Computed values

formula	symmetry	case	method	theoretical smallest direct gap [eV]
TaCoNiSi3	R3m, no. 160	-	DFT-HSE06	1.217
YInV2O8	I-4m2, no. 119	(100) surface, 10.5 Å film	DFT-r2SCAN	3.067
Rb2AuCuTe2	-	(100) film, about 8 Å thick (on the ordered crystal's own axes)	DFT-r2SCAN	1.656
CsZnI3	C2/m	-	WC	3.130